According to SCAN+rVV10, chlorine replacing oxygen (Cl$_{\mathrm{O}}$) (3-fold site) in Sr$_2$Ta$_2$O$_7$ (strontium pyrotantalate) (C2/m, #12) (1 out of 21) (remark: doubtful: differences from other cells or methods may come from unequal k-meshes, smearings or other settings) has a maximum atom-resolved spin moment of 0.480 μ_B.